DFT results

N6 Nb1 Ti3 Zr2 in P3m1, Hf_Zr (site 1 of 2), 1 in every 8 substituted; r²SCAN-L (remark: doubtful: it includes the strain energy of another functional's geometry); substitution energy: -0.11 eV
Bi2 Pb1 S4 in R-3m, isolated sheet, 2L; vdW-DF-cx; calculated smallest direct gap: 0.859 eV
MoNiAs in P-62m, P substituting for As (3-fold site), 1 in 9; r²SCAN+SOC (remark: doubtful: it includes the strain energy of another functional's geometry); substitution energy: -1.06 eV
F11 Na1 V1 Zr2 in C2/m, O_F (site 4 of 5), 1 in every 22 substituted; LDA; net spin moment of the cell: 5 μB; largest spin moment on one atom: 2.285 μB
Pb5 S2 Se1 Te2 in C2/m, Se_Pb⁰ (next to 2 S, 1 Se and 3 Te), 30 atoms per supercell, pure elements as reference; PET-OMAD-S (machine-learned potential); formation energy: 1.89 eV
Au1 Cu1 Pd1 Sn2 in P3m1, (11-20) facet, 8.8 Å thick film; HSE06; work function: 4.53 eV
Ni1 Si2 Y2 in C2/m, (001) facet, 8.8 Å thick film; r2SCAN; density of states within about 0.2 eV of the Fermi level: 0.428 states/eV per atom
wurtzite-stannite Ag2HgSnSe4, Fe_Ag, 1 in every 8 substituted; PBEsol (remark: doubtful); substitution energy: 0.57 eV
nickel oxide in R-3m; LDA; largest spin moment on one atom: 1.157 μB; vs experiment: ordered moment 2 μB (rhombohedral, for Ni, neutron diffraction)
Hf2 Si8 Ti1 Zr1 in C222; MACE-MPA-0 (machine-learned potential); shear modulus (Hill average): 86.04 GPa; Young's modulus (Hill average): 215.0 GPa; Poisson's ratio (Hill average): 0.249
ilmenite-type MgGeO3 in R-3, Sn substituting for Mg, 1 in 8; r2SCAN; substitution energy: 6.42 eV
Sc1 Zn2 in P63/mmc, (10-10) facet, 4.5 Å thick film; r²SCAN+rVV10; work function: 3.66 eV
Co1 Pd1 V2 in P4/mmm; HSE06 (remark: doubtful: it includes the strain energy of another functional's geometry); formation energy: -0.04 eV per atom
Ga2 N1 P1 in P-4m2, V_P⁰, 32-atom simulation cell; HSE06; calculated widest gap near the Fermi level: 0.226 eV; calculated gap between filled and empty levels: 0.000 eV
germanium disulfide in P42/nmc, Bi_Ge, 1 in every 8 substituted; rVV10; net spin moment of the cell: 0.999 μB; largest spin moment on one atom: 0.138 μB
La2ScRh4Si3 in C222, Ag substituting for Rh (site 2 of 3), 1 in 12; PBEsol; density of states within about 0.4 eV of the Fermi level: 0.628 states/eV per atom